Task: estimate the rVV10 result for Ti₂SSeTe₂ (P3m1, trigonal) (-1.2% (0001) biaxial strain) (remark: without LO-TO splitting).
Answer: highest-frequency Γ mode without LO–TO splitting 330 cm^-1

Q: What does PBEsol give for LiAgAl2 (P4/mmm) (on the lattice of PdAgAl2)?
A: The ρλ figure of merit for basal-plane transport is 11.53 10⁻¹⁶ Ω m² and the ρλ along the c-axis is 9.014 10⁻¹⁶ Ω m².

Task: estimate the PBEsol result for Ga2AlN2P (P3m1) (-1% biaxial strain in the (11-20) plane).
Answer: calculated band gap 0.00 eV

Q: What does r2SCAN+rVV10 give for mercury(II) hexafluorosilicate (R3̄, rhombohedral)?
A: The CBM effective mass is 0.66 m_0.

Task: estimate the r²SCAN result for GaAl₂N₃ (gallium aluminum nitride) (Imm2, orthorhombic) (6 GPa).
Answer: frequency of the lowest Γ-point optical mode (negative values denote imaginary frequencies) 224.9 cm^-1, average lattice thermal conductivity at 300 K 134.1 W m⁻¹ K⁻¹ and lattice thermal conductivity (κxx + κyy + κzz)/3 at 300 K with one isotope per element 141.8 W m⁻¹ K⁻¹

Task: estimate the DD-r2SCANH+SOC result for CsLaO₂ (cesium lanthanum oxide) (P6₃/mmc, hexagonal).
Answer: calculated band gap 5.28 eV

Q: What does PET-MAD-S 1.6 (machine-learned potential) give for BaSrGa2 (P4/mmm)?
A: The bulk elastic modulus is 32 GPa.

Task: estimate the CAM-B3LYP result for LaSb₂O₄Br (P4/mmm, tetragonal).
Answer: frequency of the lowest Γ-point optical mode (negative values denote imaginary frequencies) -54.65 cm^-1